DFT results

compound; symmetry; system; theory; remark; result
monoclinic Ge6Se5Te; C2/m, monoclinic; +3% uniaxial deformation along [100], cell otherwise fixed; r2SCAN; -; "strain-induced change in total energy 4.350 meV atom⁻¹; uniaxial stress (tension positive) 1.879 GPa"
C4H8N2O2Se; P-1; -1% biaxial strain in the (010) plane; rVV10; -; "strain-induced change in total energy 0.171 meV atom⁻¹; average in-plane stress (tensile positive) -0.277 GPa"
rhombohedral tungsten cobalt nickel silicide WCo4NiSi9; R3m, rhombohedral; uniaxial [1-100] strain of -3.6%; MACE-MPA-0 (machine-learned potential); -; "strain-induced change in total energy 10.18 meV atom⁻¹; uniaxial stress (tension positive) -6.746 GPa"
RuInO4; P21/c; +1.5% biaxial strain in the (001) plane; PBEsol; doubtful; "strain-induced change in total energy 3.799 meV atom⁻¹; average in-plane stress (tensile positive) 3.835 GPa"
cubic InN; -; applied [110]–[001] shear of +4.5%; PBEsol; -; "strain-induced change in total energy 7.774 meV atom⁻¹; shearing stress (τ) 3.594 GPa"
monoclinic cesium mercury telluride Cs2Hg2Te3; C2/m, monoclinic; applied [100]–[010] shear of +1.5%; PBEsol; -; "strain-induced change in total energy 0.292 meV atom⁻¹; shearing stress (τ) 0.151 GPa"
tetragonal intermetallic ScTa2Ga4; I4/mmm, tetragonal; +1.5% (001) biaxial strain, out-of-plane dimension fixed; SevenNet-l3i5 (machine-learned potential); -; "strain-induced change in total energy 5.949 meV atom⁻¹; average in-plane stress (tensile positive) 3.452 GPa"
monoclinic Cr2TiTe2Se2; Cm, monoclinic; uniaxial [100] strain of -0.5%; PET-OMat-S (machine-learned potential); -; "strain-induced change in total energy 0.117 meV atom⁻¹; uniaxial stress (tension positive) -0.340 GPa"
trigonal barium strontium titanium oxide BaSr2Ti3O9; P-3m1, trigonal; uniaxial [11-20] strain of +0.8%; rigid-ion Morse (force field); -; "strain-induced change in total energy 0.591 meV atom⁻¹; uniaxial stress (tension positive) 1.932 GPa"
In2Al2NAs3; Amm2; +4.5% shear strain between [100] and [001]; PBEsol; -; "strain-induced change in total energy 4.985 meV atom⁻¹; shearing stress (τ) 1.667 GPa"
tetragonal intermetallic Ta4Pt5Pd; P4/mmm, tetragonal; uniaxial [100] strain of +3%; r²SCAN+rVV10; doubtful; strain-induced change in total energy 12.79 meV atom⁻¹
tetragonal InTe; I4/mcm, tetragonal; under biaxial strain of -1.6% in the (100) plane; r²SCAN+SOC; -; "strain-induced change in total energy 2.650 meV atom⁻¹; average in-plane stress (tensile positive) -0.816 GPa"
hexagonal intermetallic MnNi5; P-62m, hexagonal; under biaxial strain of -0.75% in the (0001) plane; MEAM (force field); -; "strain-induced change in total energy 1.563 meV atom⁻¹; average in-plane stress (tensile positive) -3.033 GPa"
α-SrSiO3; -; under biaxial strain of -0.5% in the (010) plane; MACE-MPA-0 (machine-learned potential); -; "strain-induced change in total energy 0.341 meV atom⁻¹; average in-plane stress (tensile positive) -0.710 GPa"
hexagonal uranium cobalt silicide U2Co3Si; P63/mmc, hexagonal; under biaxial strain of +3.6% in the (0001) plane; MACE-MPA-0 (machine-learned potential); -; "strain-induced change in total energy 32.25 meV atom⁻¹; average in-plane stress (tensile positive) 9.416 GPa"
stannite-type Cu2HgSnS4; -; under biaxial strain of -1% in the (001) plane; r²SCAN-L; -; "strain-induced change in total energy 0.861 meV atom⁻¹; average in-plane stress (tensile positive) -0.677 GPa"